Task: estimate the DFT-r2SCAN result for ScMgHf2N in P4/mmm, #123.
Answer: field gradient Vzz (Sc) -5.10 ×10²¹ V/m², field gradient's asymmetry (Sc) 0.00, quadrupole coupling size (Sc) 27.1 MHz, highest NQR line (Sc) 5.81 MHz, field gradient Vzz (Mg) -0.09 ×10²¹ V/m² and field gradient's asymmetry (Mg) 0.00

Task: estimate the DFT-r2SCAN result for Y2AlGe6 in C2/m.
Answer: field gradient Vzz (Y) 2.11 ×10²¹ V/m², field gradient's asymmetry (Y) 0.74, field gradient Vzz (Al) -0.79 ×10²¹ V/m², field gradient's asymmetry (Al) 0.95, quadrupole coupling size (Al) 2.81 MHz and highest NQR line (Al) 0.749 MHz

Q: What does DFT-r2SCAN give for PdAu6Zn in I4/mmm, #139?
A: The field gradient Vzz (Pd) is -5.70 ×10²¹ V/m², the field gradient's asymmetry (Pd) is 0.00, the quadrupole coupling size (Pd) is 91.0 MHz, the highest NQR line (Pd) is 27.3 MHz, the field gradient Vzz (Zn) is 0.19 ×10²¹ V/m² and the field gradient's asymmetry (Zn) is 0.00.

Q: What does r2SCAN+U give for Cu2TiF8 in C2/m, #12?
A: The field gradient Vzz (Cu) is 24.7 ×10²¹ V/m², the field gradient's asymmetry (Cu) is 0.49, the quadrupole coupling size (Cu) is 131 MHz, the highest NQR line (Cu) is 68.2 MHz, the field gradient Vzz (Ti) is 3.03 ×10²¹ V/m² and the field gradient's asymmetry (Ti) is 0.27.